Calculated properties

1. orthorhombic Zr2Mo2CN3 (Cmmm), with the lattice vectors of Zr2Nb2CN3: PBEsol+DMFT largest lasting moment of a d shell in the paramagnet 0.248 μB, largest instantaneous moment of a d shell 1.733 μB, mass enhancement of the quasiparticles 1.211
2. hexagonal ordered LaZn1.5Cd0.5 (P-6m2): LDA+SOC (remark: doubtful: it includes the strain energy of another functional's geometry) formation energy -0.28 eV/atom
3. rhombohedral Lu2TeH4 (R-3m): AM05 volume 12.3 Å³/atom
4. NaCdGaTe3 (Cm): r²SCAN (remark: without LO-TO splitting) highest zone-center phonon frequency 219 cm-1
5. hexagonal NaBC (P6_3/mmc): vdW-DF3-opt1 volume 9.4 Å³/atom
6. Ti4BN3 (R-3m): GGA-PBEsol lowest optical phonon at the zone centre (negative if imaginary) 165.7 cm⁻¹, resistivity from phonons at 300 K (in the basal plane) 25.62 μΩ cm, resistivity from phonons at 300 K (along c) 37.44 μΩ cm, electron-phonon coupling constant λ 0.532, electrons' mean free path at 300 K 5.950 nm
7. trigonal Ta5WCN5 (P3m1): HSE calculated band gap 0.00 eV
8. trigonal Zr6CN5 (P-31m): r²SCAN formation energy -1.74 eV/atom
9. orthorhombic Cd3STe2 (Cmc2_1): r²SCAN+D3(BJ) (remark: doubtful: it includes the strain energy of another functional's geometry) formation energy -0.62 eV/atom
10. tetragonal ScTiCu4GeAl (P4/mmm): rMS-RPBEl density of states within about 0.2 eV of the Fermi level 0.343 states/eV per atom
11. tetragonal TaAuNi2 (I4/mmm): MACE-MPA-0 (machine-learned potential) lowest optical phonon at the zone centre (negative if imaginary) 93.64 cm⁻¹
12. tetragonal Sc2RuZn2 (I4/mmm): r²SCAN Drude plasma energy (mean over directions) 4.573 eV, Drude plasma energy (in the basal plane) 3.900 eV, Drude plasma energy (along c) 5.686 eV, resistivity times mean free path, ρλ (mean over directions) 18.08 10⁻¹⁶ Ω m², resistivity times mean free path, ρλ (in the basal plane) 26.53 10⁻¹⁶ Ω m², resistivity times mean free path, ρλ (along c) 11.05 10⁻¹⁶ Ω m²
13. rhombohedral SnPb3SSe3 (R3m): MS0 volume 28.0 Å³/atom
14. In3SbTe2 (Immm), at 1 GPa: PET-OMat-S (machine-learned potential) (remark: without LO-TO splitting) highest zone-center phonon frequency 114 cm-1
15. tetragonal RuCuAl (P4/nmm): MS-B86bl density of states within about 0.2 eV of the Fermi level 0.714 states/eV per atom
16. trigonal Pt7Ni2 (P-31m), under 5 GPa: HSEsol calculated band gap 0.00 eV